Computed values

crystal  symmetry  case  theory  result
51R-SiC  R3m, No. 160  +1.6% biaxial strain parallel to (0001), zero out-of-plane strain  PET-OMat-S (machine-learned potential)  energy relative to the unstrained cell 9.288 meV/atom; mean in-plane stress, positive in tension 8.550 GPa
rhombohedral Al2CS  R-3m, No. 166  uniaxial strain ∥ [1-100]: +0.5%  SevenNet-l3i5 (machine-learned potential)  energy relative to the unstrained cell 0.194 meV/atom; uniaxial stress, positive in tension 1.009 GPa